First-principles data

cubic ScVF$_{6}$ (No. 225), neutral vacant Sc site, 32-atom cell
functional: TM
density of states within about 0.4 eV of the Fermi level: 0.252 states/eV per atom
spin polarisation near the Fermi level: 98.11 %
net spin moment of the cell: 5 μB
largest spin moment on one atom: 1.835 μB

hexagonal FePd$_{3}$ (No. 194)
functional: rMS-RPBEl
density of states within about 0.4 eV of the Fermi level: 0.750 states/eV per atom
spin polarisation near the Fermi level: -36.72 %
largest spin moment on one atom: 3.419 μB
observed: FePd3 (AuCu3 type, Pm-3m): ordered moment = 2.73 μB (for Fe, literature value, atomic order possibly incomplete)

trigonal Nb$_{10}$Sn$_{7}$ (No. 162)
functional: r2SCAN+SOC
density of states within about 0.4 eV of the Fermi level: 0.601 states/eV per atom

hexagonal CrRh$_{3}$ (No. 194), Ni-for-Cr substitution, 25% Ni
functional: r2SCAN-L
remark: doubtful
density of states within about 0.4 eV of the Fermi level: 1.197 states/eV per atom
spin polarisation near the Fermi level: 24.19 %
net spin moment of the cell: 2.025 μB
largest spin moment on one atom: 1.913 μB

monoclinic CaPt$_{4}$Au$_{8}$ (No. 12), neutral Au self-interstitial, 26-atom cell
functional: rev-vdW-DF2
density of states within about 0.4 eV of the Fermi level: 0.444 states/eV per atom

rhombohedral MoAl$_{5}$ (No. 167)
functional: BEEF-vdW
density of states within about 0.4 eV of the Fermi level: 0.265 states/eV per atom

monoclinic UCuO$_{4}$ (No. 14)
functional: GGA-PBEsol
density of states within about 0.4 eV of the Fermi level: 0.397 states/eV per atom

hexagonal MgAg$_{6}$Bi (No. 187), Li-for-Mg substitution, 1 in 6
functional: r²SCAN
density of states within about 0.4 eV of the Fermi level: 0.303 states/eV per atom

monoclinic Ge$_{5}$Si$_{4}$C (No. 8)
functional: r2SCAN+SOC
density of states within about 0.4 eV of the Fermi level: 0.059 states/eV per atom

Ca2Pd3AgSb4 (P-4m2), neutral Sb vacancy (site 1 of 3), 30-atom cell
functional: GGA-PBEsol
density of states within about 0.4 eV of the Fermi level: 0.426 states/eV per atom

hexagonal ScTi$_{3}$ (No. 194), Hf-for-Sc substitution, 1 in 6
functional: HSEsol
density of states within about 0.4 eV of the Fermi level: 0.652 states/eV per atom

Ba3ScFe2O9 (P-3m1)
functional: AM05
density of states within about 0.4 eV of the Fermi level: 0.295 states/eV per atom
spin polarisation near the Fermi level: -2.66 %
largest spin moment on one atom: 2.587 μB

tetragonal U$_{2}$Ir$_{2}$Sn (No. 127)
functional: GAM
density of states within about 0.4 eV of the Fermi level: 2.027 states/eV per atom
spin polarisation near the Fermi level: 67.67 %
largest spin moment on one atom: 2.065 μB

trigonal Zr$_{5}$TiN$_{6}$ (No. 164), neutral interstitial O, 36-atom cell
functional: HISS
density of states within about 0.4 eV of the Fermi level: 0.257 states/eV per atom

HfTa5C5 (C2/m), neutral Ta vacancy (site 1 of 3), 33-atom cell
functional: HSE
density of states within about 0.4 eV of the Fermi level: 0.231 states/eV per atom

Fe6GaSi (P4/mmm)
functional: r²SCAN
density of states within about 0.4 eV of the Fermi level: 0.734 states/eV per atom
spin polarisation near the Fermi level: -43.67 %
largest spin moment on one atom: 2.582 μB